Simulation summary

Within r²SCAN+rVV10, trigonal Gd2SbI2 (space group No. 164) is found to have an unscreened Drude plasma energy of 2.80 eV, a smallest eigenvalue of the unscreened plasma frequency tensor of 0.57 eV, a lowest plasmon energy ħω_pl of 1.39 eV, a threshold photon energy ħω_ib for interband absorption of 0.71 eV, an extent of the optically clear region above the plasmon energy of 0.00 eV and a total solar absorptance of an opaque surface of 70 %.
Zr3NiIr2Ga3 (space group P-62m) was studied in r2SCAN, where its unscreened Drude plasma energy equals 2.16 eV, its smallest eigenvalue of the unscreened plasma frequency tensor equals 0.95 eV, its lowest plasmon energy ħω_pl equals 15.83 eV, its total solar absorptance of an opaque surface equals 45 %, its light transmittance τv of a 10 nm layer equals 21 % and its width of the photon-energy range with hyperbolic dispersion equals 0.00 eV.
Ag6AuBi (space group P-6m2) was studied in r2SCAN, where its unscreened Drude plasma energy equals 5.32 eV, its smallest eigenvalue of the unscreened plasma frequency tensor equals 5.09 eV, its negative of the ratio of the real to the imaginary part of the permittivity at 633 nm equals 1.3, its total solar absorptance of an opaque surface equals 26 %, its light transmittance τv of a 10 nm layer equals 28 % and its width of the photon-energy range with hyperbolic dispersion equals 0.00 eV.
Within r2SCAN, orthorhombic Sr-Ni-In compound SrNi2In5 (space group No. 71) is found to have an unscreened Drude plasma energy of 4.40 eV, a smallest eigenvalue of the unscreened plasma frequency tensor of 3.93 eV, a lowest plasmon energy ħω_pl of 11.61 eV, a negative of the ratio of the real to the imaginary part of the permittivity at 633 nm of 0.28, a total solar absorptance of an opaque surface of 38 % and a light transmittance τv of a 10 nm layer of 26 %.
Ca2Pt4InSi3 (space group P-4m2) was studied in r2SCAN, where its unscreened Drude plasma energy equals 4.55 eV, its smallest eigenvalue of the unscreened plasma frequency tensor equals 2.61 eV, its lowest plasmon energy ħω_pl equals 14.99 eV, its negative of the ratio of the real to the imaginary part of the permittivity at 633 nm equals 0.65, its total solar absorptance of an opaque surface equals 35 % and its light transmittance τv of a 10 nm layer equals 34 %.
rhombohedral Mg-Ag-Zn compound MgAg2Zn9 (space group No. 166) was studied in r2SCAN, where its unscreened Drude plasma energy equals 4.64 eV, its smallest eigenvalue of the unscreened plasma frequency tensor equals 4.41 eV, its lowest plasmon energy ħω_pl equals 11.00 eV, its negative of the ratio of the real to the imaginary part of the permittivity at 633 nm equals 0.40, its total solar absorptance of an opaque surface equals 29 % and its light transmittance τv of a 10 nm layer equals 11 %.
Mg4RhIrSn2 (space group P-6m2) was studied in r2SCAN, where its unscreened Drude plasma energy equals 4.95 eV, its smallest eigenvalue of the unscreened plasma frequency tensor equals 2.42 eV, its lowest plasmon energy ħω_pl equals 14.05 eV, its negative of the ratio of the real to the imaginary part of the permittivity at 633 nm equals 0.12, its total solar absorptance of an opaque surface equals 47 % and its light transmittance τv of a 10 nm layer equals 37 %.
Within r2SCAN, orthorhombic scandium palladium silicide (ScPd2Si) (space group No. 63) is found to have an unscreened Drude plasma energy of 3.86 eV, a smallest eigenvalue of the unscreened plasma frequency tensor of 2.87 eV, a lowest plasmon energy ħω_pl of 16.91 eV, a total solar absorptance of an opaque surface of 46 %, a light transmittance τv of a 10 nm layer of 25 % and a width of the photon-energy range with hyperbolic dispersion of 0.00 eV.
tetragonal lanthanum magnesium germanide (LaMg2Ge) (space group No. 123) was studied in r2SCAN, where its unscreened Drude plasma energy equals 4.87 eV, its lowest plasmon energy ħω_pl equals 12.76 eV, its negative of the ratio of the real to the imaginary part of the permittivity at 633 nm equals 0.36, its total solar absorptance of an opaque surface equals 40 %, its light transmittance τv of a 10 nm layer equals 25 % and its width of the photon-energy range with hyperbolic dispersion equals 0.00 eV.
orthorhombic Ba-Rh-Al compound BaRh2Al5 (space group No. 71) was studied in r2SCAN, where its unscreened Drude plasma energy equals 4.61 eV, its smallest eigenvalue of the unscreened plasma frequency tensor equals 3.80 eV, its lowest plasmon energy ħω_pl equals 12.82 eV, its negative of the ratio of the real to the imaginary part of the permittivity at 633 nm equals 0.59, its total solar absorptance of an opaque surface equals 39 % and its light transmittance τv of a 10 nm layer equals 41 %.
Within r2SCAN, orthorhombic Pt-Cu-Zn compound PtCu4Zn3 (space group No. 51) is found to have an unscreened Drude plasma energy of 6.57 eV, a smallest eigenvalue of the unscreened plasma frequency tensor of 6.14 eV, a lowest plasmon energy ħω_pl of 12.02 eV, a negative of the ratio of the real to the imaginary part of the permittivity at 633 nm of 1.6, a total solar absorptance of an opaque surface of 23 % and a light transmittance τv of a 10 nm layer of 35 %.
Within r2SCAN, orthorhombic Mg-Rh-In compound Mg3RhIn2 (space group No. 65) is found to have an unscreened Drude plasma energy of 5.85 eV, a smallest eigenvalue of the unscreened plasma frequency tensor of 5.43 eV, a lowest plasmon energy ħω_pl of 12.80 eV, a negative of the ratio of the real to the imaginary part of the permittivity at 633 nm of 1.1, a total solar absorptance of an opaque surface of 24 % and a light transmittance τv of a 10 nm layer of 26 %.
Within r2SCAN, tetragonal HfSiAs (space group No. 129) is found to have an unscreened Drude plasma energy of 5.19 eV, a smallest eigenvalue of the unscreened plasma frequency tensor of 2.67 eV, a lowest plasmon energy ħω_pl of 19.61 eV, a total solar absorptance of an opaque surface of 48 %, a light transmittance τv of a 10 nm layer of 29 % and a width of the photon-energy range with hyperbolic dispersion of 0.00 eV.
LaPtZnGe2 (space group I-4m2) was studied in r2SCAN, where its unscreened Drude plasma energy equals 4.17 eV, its smallest eigenvalue of the unscreened plasma frequency tensor equals 3.67 eV, its lowest plasmon energy ħω_pl equals 15.07 eV, its threshold photon energy ħω_ib for interband absorption equals 0.34 eV, its total solar absorptance of an opaque surface equals 46 % and its light transmittance τv of a 10 nm layer equals 25 %.
Within r2SCAN, tetragonal La-Au-Ga compound La5AuGa4 (space group No. 123) is found to have an unscreened Drude plasma energy of 3.07 eV, a smallest eigenvalue of the unscreened plasma frequency tensor of 2.32 eV, a lowest plasmon energy ħω_pl of 12.31 eV, a negative of the ratio of the real to the imaginary part of the permittivity at 633 nm of 0.29, a total solar absorptance of an opaque surface of 37 % and a light transmittance τv of a 10 nm layer of 21 %.
orthorhombic scandium nickel sulfide (Sc2NiS) (space group No. 63) was studied in r2SCAN, where its unscreened Drude plasma energy equals 3.29 eV, its smallest eigenvalue of the unscreened plasma frequency tensor equals 1.53 eV, its lowest plasmon energy ħω_pl equals 12.49 eV, its negative of the ratio of the real to the imaginary part of the permittivity at 633 nm equals 0.21, its total solar absorptance of an opaque surface equals 46 % and its light transmittance τv of a 10 nm layer equals 40 %.
MnNiRhZn (space group F-43m) was studied in r2SCAN, where its unscreened Drude plasma energy equals 4.54 eV, its lowest plasmon energy ħω_pl equals 14.41 eV, its negative of the ratio of the real to the imaginary part of the permittivity at 633 nm equals 0.22, its total solar absorptance of an opaque surface equals 42 %, its light transmittance τv of a 10 nm layer equals 27 % and its mean ε2 over 800–2500 nm (interband only, no Drude term) equals 32.
monoclinic Y4CTe2Se (space group No. 10) was studied in r2SCAN, where its unscreened Drude plasma energy equals 2.67 eV, its smallest eigenvalue of the unscreened plasma frequency tensor equals 2.05 eV, its lowest plasmon energy ħω_pl equals 15.97 eV, its total solar absorptance of an opaque surface equals 66 %, its light transmittance τv of a 10 nm layer equals 52 % and its width of the photon-energy range with hyperbolic dispersion equals 0.00 eV.
monoclinic Sc-Hf-Al compound ScHf4Al (space group No. 12) was studied in r2SCAN, where its unscreened Drude plasma energy equals 2.94 eV, its smallest eigenvalue of the unscreened plasma frequency tensor equals 2.37 eV, its lowest plasmon energy ħω_pl equals 16.12 eV, its negative of the ratio of the real to the imaginary part of the permittivity at 633 nm equals 0.17, its total solar absorptance of an opaque surface equals 39 % and its light transmittance τv of a 10 nm layer equals 23 %.
Within r2SCAN, tetragonal yttrium iron aluminum carbide (YFe2Al2C) (space group No. 123) is found to have an unscreened Drude plasma energy of 3.08 eV, a lowest plasmon energy ħω_pl of 16.18 eV, a total solar absorptance of an opaque surface of 48 %, a light transmittance τv of a 10 nm layer of 34 % and a mean ε2 over 800–2500 nm (interband only, no Drude term) of 32.
Within r2SCAN, orthorhombic Zr-In compound Zr4In (space group No. 74) is found to have an unscreened Drude plasma energy of 2.30 eV, a smallest eigenvalue of the unscreened plasma frequency tensor of 1.88 eV, a lowest plasmon energy ħω_pl of 15.76 eV, a negative of the ratio of the real to the imaginary part of the permittivity at 633 nm of 0.07, a total solar absorptance of an opaque surface of 40 % and a light transmittance τv of a 10 nm layer of 22 %.
monoclinic potassium yttrium hafnium sulfide (K2YHfS4) (space group No. 10) was studied in r2SCAN, where its unscreened Drude plasma energy equals 2.69 eV, its smallest eigenvalue of the unscreened plasma frequency tensor equals 1.31 eV, its lowest plasmon energy ħω_pl equals 1.52 eV, its extent of the optically clear region above the plasmon energy equals 1.83 eV, its total solar absorptance of an opaque surface equals 73 % and its light transmittance τv of a 10 nm layer equals 90 %.
Within r2SCAN, tetragonal Hf-Mn-Al compound HfMn2Al5 (space group No. 139) is found to have an unscreened Drude plasma energy of 3.23 eV, a smallest eigenvalue of the unscreened plasma frequency tensor of 2.25 eV, a lowest plasmon energy ħω_pl of 17.08 eV, a total solar absorptance of an opaque surface of 44 %, a light transmittance τv of a 10 nm layer of 19 % and a width of the photon-energy range with hyperbolic dispersion of 0.00 eV.
trigonal nickel cobalt telluride (NiCo2Te6) (space group No. 162) was studied in r²SCAN+rVV10, where its unscreened Drude plasma energy equals 4.35 eV, its smallest eigenvalue of the unscreened plasma frequency tensor equals 3.30 eV, its lowest plasmon energy ħω_pl equals 18.73 eV, its total solar absorptance of an opaque surface equals 43 %, its light transmittance τv of a 10 nm layer equals 23 % and its width of the photon-energy range with hyperbolic dispersion equals 0.00 eV.